crystal & case & method & remark & result \\
\hline
amorphous Si3N4 with 4.3 NH2 and 4.3 NH per nm², carrying the product of N-H* + MoO2(acac)2 → N-MoO2(acac)* + Hacac & reaction MoO2(acac)* + H2 → MoHO(OH)(acac)*, surface cell area 2.33 nm², p = 10 Pa & transition-state theory on HSE06-D3(BJ)//r²SCAN+rVV10 & not checked against measurements; its edge-sharing tetrahedra may be unusually reactive; one patch of a glass that a learned potential made; the precursor's own reaction is doubtful; the reference surface relaxed to a lower form; the slab has a lower form; with estimated vibrations & log10 of the rate constant of the reaction from the adsorbed state in s⁻¹ (250 °C) -5.4 \\
amorphous HfO$_{2}$ film surface with an areal OH density of 6.7/nm² & reaction O-[C3H9Si]* + Y(MeCp)3 → O-Y(MeCp)2* + [C3H9Si]MeCp (Y(MeCp)3 = tris(methylcyclopentadienyl)yttrium) at a full inhibitor layer of (dimethylamino)trimethylsilane (bound by SiMe3(NMe2) + H* → SiC3H9* + C2H7N; 2.5 per nm²), surface cell area 1.19 nm², p = 10 Pa & transition-state theory on optB88-vdW//r²SCAN+rVV10 & not checked against measurements; from a constrained structure, not a true saddle; one patch of a glass that a learned potential made; with estimated vibrations & log10 of the rate constant of the reaction from the adsorbed state in s⁻¹ (250 °C) -24.2 \\
clean W(110) & reaction [C4H9S]* + LaCp3 → C5H5* + [C4H9S]La(C5H5)2 (LaCp3 = tris(cyclopentadienyl)lanthanum) at a full inhibitor layer of butanethiol (bound by BuSH → C4H9S* + ½ H2; 6.1 per nm²), less one molecule per cell,, surface cell area 1.48 nm², p = 10 Pa & transition-state theory on rev-vdW-DF2//r²SCAN+rVV10 & not checked against measurements; from a constrained structure, not a true saddle; the reference layer relaxed to a lower form; with estimated vibrations & log10 of the rate constant of the reaction from the adsorbed state in s⁻¹ (250 °C) -33.8 \\
methylated amorphous SiO$_{2}$ with 2.8 Si-CH$_{3}$/nm² and 1.4 OH/nm² (model of SiOCH) & reaction O-[C3H9Si]* + NiCp2 → O-Ni(C5H5)* + [C3H9Si]C5H5 (NiCp2 = bis(cyclopentadienyl)nickel) at a full inhibitor layer of (dimethylamino)trimethylsilane (bound by SiMe3(NMe2) + H* → SiC3H9* + C2H7N; 0.7 per nm²), surface cell area 1.45 nm², p = 10 Pa & transition-state theory on HSE06-D3(BJ)//r²SCAN+rVV10 & not checked against measurements; an unconfirmed saddle; its electronic state is in doubt; one patch of a glass that a learned potential made; the slab may have a lower form; with estimated vibrations & log10 of the rate constant of the reaction from the adsorbed state in s⁻¹ (250 °C) -16.0 \\
clean Cu(111) & reaction HfCp(OMe)3 → Hf(C5H5)(OMe)2* + OMe* (HfCp(OMe)3 = (cyclopentadienyl)trimethoxohafnium) at a full inhibitor layer of aniline (bound by aniline → C6H6N* + ½ H2; 5.4 per nm²), surface cell area 1.48 nm², p = 10 Pa & transition-state theory on optB88-vdW//r²SCAN+rVV10 & not checked against measurements; a structure isn't fully relaxed; a surface atom is drawn up, over an unknown barrier; from a constrained structure, not a true saddle; with estimated vibrations & log10 of the rate constant of the reaction from the adsorbed state in s⁻¹ (250 °C) -18.2 \\
clean Ru(0001) & reaction [C4H8S]H* + RuO4 → [C4H8S]ORuO2(OH)* at a full inhibitor layer of butanethiol (bound by BuSH → C4H9S* + ½ H2; 5.7 per nm²), surface cell area 1.57 nm², p = 10 Pa & transition-state theory on optB88-vdW//r²SCAN+rVV10 & not checked against measurements; each molecule is taken to wait as the bound ion; the adsorbed precursor is ionized, so this holds only at about one per cell; with estimated vibrations & log10 of the rate constant of the reaction from the adsorbed state in s⁻¹ (250 °C) -1.1 \\
w-CoO(0001) with a bridging OH density of 5.7 × 10¹⁴ cm⁻² (Co native oxide model) & reaction [C4H9O3P]* + MoCl5 → Cl* + [C4H9O3P]MoCl4* at a full inhibitor layer of butylphosphonic acid (bound by BuPO3H2 → PC4H10O3* + H*; 2.8 per nm²), less one molecule per cell,, surface cell area 1.40 nm², p = 10 Pa & transition-state theory on optB88-vdW//r²SCAN+rVV10 & not checked against measurements; a lower path may exist; from a constrained structure, not a true saddle; its electronic state is in doubt; the reference layer relaxed to a lower form; the top may be a constrained point on the way into the layer; this method nearly closes the oxide's gap; with estimated vibrations & log10 of the rate constant of the reaction from the adsorbed state in s⁻¹ (400 °C) 4.7 \\
clean C54-TiSi$_{2}$(001) & reaction [C2H5O]* + MoCl5 → Cl* + [C2H5O]MoCl4* at a full inhibitor layer of ethanol (bound by EtOH → C2H5O* + H*; 5.1 per nm²), less one molecule per cell,, surface cell area 1.57 nm², p = 10 Pa & transition-state theory on rev-vdW-DF2//r²SCAN+rVV10 & not checked against measurements; from a constrained structure, not a true saddle; the slab has a lower form; with estimated vibrations & log10 of the rate constant of the reaction from the adsorbed state in s⁻¹ (400 °C) 4.3 \\
amorphous Al2O3 with 7.2 OH per nm² & reaction Ru(cymene)(chd) → Ru(cymene)* + chd (Ru(cymene)(chd) = (1,3-cyclohexadiene)(p-cymene)ruthenium), 1.11 nm² cell, gas at 10 Pa & transition-state theory on ωB97M-V//r²SCAN+rVV10 & r2SCAN+rVV10 missed its lab check on sticking probabilities; a lower path may exist; crowded by its periodic images; includes a surface proton's move; one patch of a glass that a learned potential made; the products lie above the transition state; the saddle may be that of another motion; the slab has a lower form & log10 of the rate constant of the reaction from the adsorbed state in s⁻¹ (250 °C) -2.9 \\
clean (100) surface of TiN & reaction [C6H5N]H* + Y(MeCp)3 → [C6H5N]Y(MeCp)2* + MeCpH (Y(MeCp)3 = tris(methylcyclopentadienyl)yttrium) at a full inhibitor layer of aniline (bound by aniline → C6H6N* + ½ H2; 4.5 per nm²), less one molecule per cell,, surface cell area 1.78 nm², p = 10 Pa & transition-state theory on optB88-vdW//r²SCAN+rVV10 & not checked against measurements; from a constrained structure, not a true saddle; with estimated vibrations & log10 of the rate constant of the reaction from the adsorbed state in s⁻¹ (250 °C) -23.9 \\
OH/H-terminated Si(100)-(2×1) (one of each per dimer, all OH on the same side of the dimer row) & reaction O-[C3H9Si]* + HfCl4 → O-HfCl3* + [C3H9Si]Cl at a full inhibitor layer of (dimethylamino)trimethylsilane (bound by SiMe3(NMe2) + H* → SiC3H9* + C2H7N; 3.4 per nm²), less one molecule per cell,, surface cell area 1.18 nm², p = 10 Pa & transition-state theory on HSE06-D3(BJ)//r²SCAN+rVV10 & not checked against measurements; with estimated vibrations & log10 of the rate constant of the reaction from the adsorbed state in s⁻¹ (250 °C) -8.4 \\
amorphous MoO$_{3}$, OH coverage 4.1 nm⁻² (native MoOx model) & reaction O-H* + MoO2Cl2 → O-MoO2Cl* + HCl at a full inhibitor layer of ethanol (bound by EtOH + OH* → C2H5O* + H2O; 3.4 per nm²), surface cell area 1.46 nm², p = 10 Pa & transition-state theory on optB88-vdW//r²SCAN+rVV10 & not checked against measurements; from a constrained structure, not a true saddle; one patch of a glass that a learned potential made; with estimated vibrations & log10 of the rate constant of the reaction from the adsorbed state in s⁻¹ (400 °C) 6.6 \\
clean Pt(111) & reaction [C4H7O]* + Ru(tmm)(CO)3 → [C4H7O]Ru(tmm)(CO)2* + CO (Ru(tmm)(CO)3 = tricarbonyl(trimethylenemethane)ruthenium) at a full inhibitor layer of butanal (bound by butanal → C4H7O* + ½ H2; 5.4 per nm²), surface cell area 1.67 nm², p = 10 Pa & transition-state theory on optB88-vdW//r²SCAN+rVV10 & not checked against measurements; from a constrained structure, not a true saddle; the reference layer relaxed to a lower form; with estimated vibrations & log10 of the rate constant of the reaction from the adsorbed state in s⁻¹ (250 °C) -30.0 \\
amorphous TiO2 with 4.1 OH per nm² & reaction Ru(acac)2(CO)2 → RuC12H14O6* (in which its C bonds to the surface's O; Ru(acac)2(CO)2 = bis(acetylacetonato)dicarbonylruthenium), 1.46 nm² cell, gas at 10 Pa & transition-state theory on optB88-vdW//r²SCAN+rVV10 & r2SCAN+rVV10 missed its lab check on sticking probabilities; a lower, reacted state exists; one patch of a glass that a learned potential made; with estimated vibrations & log10 of the rate constant of the reaction from the adsorbed state in s⁻¹ (250 °C) 2.7 \\